formula, system, method, length of the shortest bond between central Sc and ligand Br [angstrom], longest Sc–Br distance from the central atom to a ligand [angstrom], minimum Br-Sc-Br angle [deg], θ_max(Br–Sc–Br) [deg]
gaseous ScBr3⁺, "doublet, cation of: scandium tribromide", ωB97X-D3(BJ), 2.333, 2.472, 72, 120